Computed values

We ran r2SCAN on ScNb2O6 [P42/mnm] and found that its elastic shear modulus is 91 GPa and its Young's modulus is 238 GPa.
When TaMn2B4 [Immm] is calculated with r2SCAN, the max. atomic moment is 2.36 μB, the saturation magnetization is 0.88 T, the magnitude of the spin polarisation P at the Fermi energy is 19 % and the energy change from FM to the most stable non-FM ordering is 61 meV per magnetic atom.
When ordered ZnSn0.5Si0.5As2 [No. 82] is calculated with r2SCAN, the theoretical minimum direct band gap is 0.98 eV.
When Cs3NaS2 [P21/m] is calculated with r2SCAN+rVV10, the formation energy per atom is -1.3 eV atom⁻¹.
When AgMg2InTe4 [No. 121] is calculated with r2SCAN+rVV10, the crystallographic density Dx is 4.83 g cm⁻³, the decomposition energy (negative if stable) is 9 meV/atom and the cohesive energy is 3.09 eV atom⁻¹.
We ran r2SCAN+DMFT at 600 K with a fixed double counting on Mn5Co6Si [No. 71] and found that its DMFT luminous transmittance of a 10 nm thick metallic film is 17 %, its PM-phase bandgap Eg in the DMFT calculation of optical spectra is 0.0 eV, its optical spectral weight ratio SW_DMFT/SW_band (0.5 eV cutoff) is 40 %, its absorption coefficient at a wavelength of 5000 nm from dynamical mean-field theory is 24.2 per μm, its 5000 nm optical reflectivity within DMFT is 81 % and its α_sol (flat surface, DMFT) is 34.7 %.
When Ag2ZnSiTe4 [No. 82] is calculated with phonons at Γ and the response to a field (r2SCAN), the static dielectric constant used in AMSET is 11.3 and the effective polar-optical-phonon (POP) energy is 21 meV.
When AgCuGa2Te2S2 [No. 5] is calculated with r2SCAN+rVV10, the theoretical electronic band gap is 0.8 eV.